harmonic transition-state theory on r2SCAN+rVV10//rev-vdW-DF2 run on hfac loss from BOC(CF3)(CHC(CF3)(O))* to give B* and hfac* on Ru(0001), hfac: hexafluoroacetylacetonate (remark: the same calculation in rev-vdW-DF2 missed its lab check on barriers; the barrier may be too low, as DFT didn't follow the whole path) finished: log10 of the rate constant of the forward reaction in s⁻¹ at 200 °C = 0.0, log10 of the rate constant of the forward reaction in s⁻¹ at 300 °C = 2.2, log10 of the rate constant of the forward reaction in s⁻¹ at 400 °C = 3.7, log10 of the reverse rate constant in s⁻¹ at 300 °C, per site at unit coverages = 5.5
harmonic transition-state theory on rev-vdW-DF2 run on dissociation of adsorbed N2H4 into adsorbed NH2NH and H on Br-precovered Mo(110) (6.2 Br atoms per nm²), slab cell with a surface area of 1.12 nm² (remark: this method missed its lab check on clean surfaces' barriers) finished: log10 of the rate constant of the forward reaction in s⁻¹ at 200 °C = 7.1, log10 of the rate constant of the forward reaction in s⁻¹ at 300 °C = 8.1, log10 of the rate constant of the forward reaction in s⁻¹ at 400 °C = 8.9, log10 of the reverse rate constant in s⁻¹ at 300 °C, per site at unit coverages = -1.3
harmonic transition-state theory on optB88-vdW//rev-vdW-DF2 run on the reaction CCHCHCHCHC* + O* → CCHCHCCHC* + OH* on Rh(111) (remark: the same calculation in rev-vdW-DF2 missed its lab check on barriers) finished: log10 of the forward rate coefficient in s⁻¹ per surface site at 200 °C, for unit coverages of the reactants = 0.6, log10 of the forward rate coefficient in s⁻¹ per surface site at 300 °C, for unit coverages of the reactants = 2.9, log10 of the forward rate coefficient in s⁻¹ per surface site at 400 °C, for unit coverages of the reactants = 4.5, log10 of the reverse rate constant in s⁻¹ at 300 °C, per site at unit coverages = 6.5
harmonic transition-state theory on rev-vdW-DF2 run on step in which adsorbed CCH2CHC and adsorbed O react to give adsorbed CCHCHC and adsorbed OH on Ir(111) (remark: this method missed its lab check on barriers) finished: log10 of the forward rate coefficient in s⁻¹ per surface site at 200 °C, for unit coverages of the reactants = -1.0, log10 of the forward rate coefficient in s⁻¹ per surface site at 300 °C, for unit coverages of the reactants = 1.5, log10 of the forward rate coefficient in s⁻¹ per surface site at 400 °C, for unit coverages of the reactants = 3.3, log10 of the reverse rate constant in s⁻¹ at 300 °C, per site at unit coverages = 2.2
harmonic transition-state theory on RPBE//rev-vdW-DF2 run on the reaction CH2NCH* → CH2NC* + H* on Ni-terminated δ-Ni2Si(100) (axes b < a < c) finished: log10 of the rate constant of the forward reaction in s⁻¹ at 200 °C = 1.8, log10 of the rate constant of the forward reaction in s⁻¹ at 300 °C = 3.6, log10 of the rate constant of the forward reaction in s⁻¹ at 400 °C = 4.9, log10 of the reverse rate constant in s⁻¹ at 300 °C, per site at unit coverages = 4.1
harmonic transition-state theory on optB88-vdW//rev-vdW-DF2 run on reaction cyclo[C(CH2CH3)(SiCl)CHCHCHCH]* → cyclo[C(CH2CH3)(Si)CHCHCHCH]* + Cl* on Ni/Si-terminated NiSi(010) (axes b < a < c) (remark: the same calculation in rev-vdW-DF2 missed its lab check on barriers) finished: log10 of the rate constant of the forward reaction in s⁻¹ at 200 °C = 9.4, log10 of the rate constant of the forward reaction in s⁻¹ at 300 °C = 10.0, log10 of the rate constant of the forward reaction in s⁻¹ at 400 °C = 10.4, log10 of the reverse rate constant in s⁻¹ at 300 °C, per site at unit coverages = 9.9
harmonic transition-state theory on RPBE//rev-vdW-DF2 run on step in which adsorbed CH3NC(CH3)NC and adsorbed O react to give adsorbed CH2NC(CH3)NC and adsorbed OH on Ni(111) finished: log10 of the forward rate coefficient in s⁻¹ per surface site at 200 °C, for unit coverages of the reactants = -0.4, log10 of the forward rate coefficient in s⁻¹ per surface site at 300 °C, for unit coverages of the reactants = 1.8, log10 of the forward rate coefficient in s⁻¹ per surface site at 400 °C, for unit coverages of the reactants = 3.3, log10 of the reverse rate constant in s⁻¹ at 300 °C, per site at unit coverages = 6.1